Calculated properties

## CdMnTe2 in Pmc21
r2SCAN+rVV10 results
formation energy: -0.53 eV per atom

## Bi2TcO5 in C2/m
HSE results
formation energy: -1.27 eV per atom

## RbCoO2 in P42/m
r2SCAN+U results
formation energy: -1.31 eV per atom

## GeSiH2Cl6 in Cm
r2SCAN+rVV10 results
formation energy: -1.00 eV per atom

## Li2CoAlO4 in P-3m1
r²SCAN results
formation energy: -2.31 eV per atom

## RbInH2 in Pnma
r²SCAN results
formation energy: -0.24 eV per atom

## NbAs2 in C2/m
GGA-PBE results
formation energy: -0.54 eV per atom

## TiFeCo4Si2 in P4/mmm
r²SCAN results
formation energy: -0.54 eV per atom

## HfSi2N4 in I-4
GGA-PBE results
formation energy: -1.05 eV per atom

## MoAs3 in P21/m
r²SCAN results
formation energy: -0.05 eV per atom

## Ni2Fe3F10 in C2/m
r2SCAN+U results
formation energy: -2.40 eV per atom

## Sc4Pt7Ga6 in Im-3m
r²SCAN results
formation energy: -1.09 eV per atom

## KOs2In6Sn3 in P6/mmm
r²SCAN results
formation energy: -0.06 eV per atom

## TlYS2 in R-3m
GGA-PBE results
formation energy: -1.52 eV per atom

## CaEu3MgTe5 in R3m
r²SCAN results
formation energy: -1.74 eV per atom

## W2CoBeSi2 in Ama2
r²SCAN results
formation energy: -0.35 eV per atom

## Y4MgSe3S4 in Cm
r²SCAN results
formation energy: -2.17 eV per atom

## Hg9Te in P21
r²SCAN results
formation energy: -0.01 eV per atom

## Sr2Fe4Cr2O11 in P1
r2SCAN+U results
formation energy: -2.21 eV per atom

## ZrTaRe2 in Fm-3m
r²SCAN results
formation energy: -0.38 eV per atom

## K2GeV3O10 in Pna21
r2SCAN+U results
formation energy: -2.31 eV per atom

## LaNi3Mn4O12 in Im-3
r²SCAN results
formation energy: -1.98 eV per atom

## MnCl2 in Pnnm
HSE results
formation energy: -1.60 eV per atom
experimental value: MnCl2 (hexagonal, R-3m): formation enthalpy -481.3 kJ/mol

## Rh2CoSn in I4/mmm
GGA-PBE results
formation energy: -0.19 eV per atom